compound	space group	case	method	remark	result
orthorhombic Cs2Ni3S4	Fmmm	(110) face, 10.1 Å thick	HISS	-	calculated E_gap 0.95 eV
orthorhombic Ti6WIr5	Cmmm	(010) face, 19.3 Å thick	r2SCAN+D3(BJ)-ATM+SOC	-	surface formation energy 2.31 J/m^2
HfPtNiIn	-	(110) film, about 9 Å thick	r2SCAN	-	electron work function 4.24 eV
rhombohedral Bi2PoSe2	R3m	-	rVV10	doubtful: the gap is so narrow that the bands may be inverted	reciprocal of the direction-averaged inverse hole effective mass 0.164 m0
Sr3Cr2O8	C2	neutral Sr vacancy (8-fold site), 26-atom cell, from the pure elements	N12	doubtful: it includes the strain energy of another functional's geometry	defect formation energy 5.08 eV
orthorhombic Cs5Nb2S4Br9	Immm	neutral antisite Nb on the Br sublattice (site 1 of 3), 40 atoms per supercell, pure elements as reference	HSE06	-	defect formation energy 9.01 eV
rhombohedral BaSr2Ru3O9	R3m	-	r2SCAN	-	D_calc 6.395 g/cm³; average nearest-neighbor distance 2.139 angstrom; a-axis lattice constant 5.639 angstrom; unit-cell edge length c 21.49 angstrom; average distance d_avg from Ba to the 12 nearest atoms 2.891 angstrom; average distance d_avg from Sr to the 12 nearest atoms 2.860 angstrom
rhombohedral MgSnSi2O6	R3	ultrathin sheet, number of layers: 2	LDA	doubtful	ionisation energy 3.96 eV
RbLiBr2	Immm	-	HSE06	-	heat of formation -1.82 eV/atom
monoclinic Bi2In2Te5S	Pm	-	SCAN+rVV10	-	volume 31.1 Å3/atom
monoclinic Ta3Nb8	C2/m	-	PBEsol	-	min. optical phonon freq. at Γ (imag. as negative) 91.49 1/cm
Ca3Al2P4	C2/c	Se substituting for P (6-fold site), 1 in 16	optB88-vdW	-	calculated width of the largest electronic gap close to EF 1.295 eV; calculated E_gap (HOMO-LUMO) 0.000 eV
tetragonal MgZnO2	I41/amd	(001) face, 8.5 Å thick	PBEsol	-	surface formation energy 0.86 J/m^2
cubic NbRuNiAl	F-43m	-	SG4	-	volume 13.9 Å3/atom
rhombohedral Y2GeCl2	R-3m	ultrathin sheet, number of layers: 2	HSE06+D3	-	calculated E_gap 0.58 eV
tetragonal TaAs2	I4/mmm	-	PBEsol	-	volume 16.3 Å3/atom